CaYCu2O4 (space group I4/mmm) by r2SCAN -> modulus of rigidity (G) 64 GPa, modulus of elasticity 168 GPa
AgGa2AsS2 (space group P-4m2) by TASK -> theoretical E_g,dir^TASK − E_g,fund^TASK 0.00 eV
As2Cs5PSn (space group P21/c, No. 14) by Boltzmann equation in r2SCAN+rVV10 -> off-diagonal fraction κ_OD/κ_L at 300 K (BTE, r2SCAN) 39.99 %, anisotropy factor κ_lat(max)/κ_lat(min) at T = 300 K from the BTE with the r2SCAN meta-GGA 1.09, lowest principal lattice thermal conductivity at 300 K from the phonon Boltzmann equation with r2SCAN force constants 0.32 W/mK, average phonon linewidth-to-frequency ratio at 300 K from the Boltzmann transport equation with r2SCAN 4.64 %, average κ_lat (r2SCAN+vdW, 300 K) 0.33 W/mK
CoGeO6Tb2 (space group P21/c, No. 14) by HSE06 (remark: 4f levels left out) -> theoretical energy band gap 4.30 eV